Compound & Case & Theory & Remark & Result \\
\hline
amorphous SiO2 with 4.1 OH per nm² & reaction [C6H5O3P]H* + MoO2Cl2 → [C6H5O3P]MoO2Cl* + HCl at a full inhibitor layer of phenylphosphonic acid (bound by PhPO3H2 + OH* → PC6H6O3* + H2O; 3.4 per nm²), less one molecule per cell,, 1.45 nm² cell, gas at 10 Pa & transition-state theory on r²SCAN+rVV10 & not checked against measurements; a chelated product may be lower; one patch of a glass that a learned potential made; the slab has a lower form; with estimated vibrations & log10 of the net rate per site in s⁻¹, ignoring competing reactions (250 °C) 2.3; log10 of the net rate per site in s⁻¹, ignoring competing reactions (400 °C) 1.6; log10 of the net rate per site in s⁻¹, ignoring competing reactions (550 °C) 1.2 \\
bare Cu(111) & reaction C2H5S* → C2H5* + S* at a full inhibitor layer of diethyl disulfide (bound by Et2S2 → 2 C2H5S*; 2.7 per nm²), 1.48 nm² cell & transition-state theory on rev-vdW-DF2//r²SCAN+rVV10 & r2SCAN+rVV10 missed its lab check on layers' densities and losses; the products may lie far above their lowest places; with estimated vibrations & log10 of the reverse rate constant in s⁻¹ (250 °C) 6.0 \\
clean (100) surface of TiN & tricarbonyl(trimethylenemethane)ruthenium adsorbed on a full inhibitor layer of imidazole (bound by imidazole → C3H3N2* + ½ H2; 3.9 per nm²), less one molecule per cell,, supercell area of 1.78 nm² & r²SCAN+rVV10 & not checked against measurements & molecular adsorption energy (negative if bound) -1.29 eV \\
amorphous HfO2 with 6.7 OH per nm² & reaction Hf(NMe2)4 → HfC8H24N4(H)* (in which the surface's O-H bond parts, with what it took from the surface in brackets; Hf(NMe2)4 = tetrakis(dimethylamido)hafnium) at a full inhibitor layer of benzoic acid (bound by PhCOOH + OH* → C7H5O2* + H2O; 5.0 per nm²), less one molecule per cell,, 1.19 nm² cell & r²SCAN+rVV10 & not checked against measurements; one patch of a glass that a learned potential made & reaction energy (from the separated reactants to the adsorbed products) -0.31 eV \\
bare W(110) surface & reaction [C6H6N]* + HfCp2Me2 → Me* + [C6H6N]Hf(C5H5)2Me* (HfCp2Me2 = bis(cyclopentadienyl)dimethylhafnium) at a full inhibitor layer of aniline (bound by aniline → C6H6N* + ½ H2; 2.7 per nm²), supercell area of 1.48 nm² & r²SCAN+rVV10 & not checked against measurements; from a constrained structure, not a true saddle & transition-state energy (relative to the separated reactants) -0.81 eV \\
bare Ru(0001) surface & reaction HfCp2Me2 → C12H15Hf* + H* (by C-H scission; HfCp2Me2 = bis(cyclopentadienyl)dimethylhafnium) at a full inhibitor layer of acetic acid (bound by AcOH → C2H3O2* + ½ H2; 7.6 per nm²), less one molecule per cell,, 10 Pa gas pressure, 1.57 nm² cell & transition-state theory on optB88-vdW//r²SCAN+rVV10 & not checked against measurements; a higher saddle may lie on the way; from a constrained structure, not a true saddle; the inhibitors move aside, over an unknown barrier; with estimated vibrations & log10 of the rate constant of the reaction from the adsorbed state in s⁻¹ (250 °C) -17.1 \\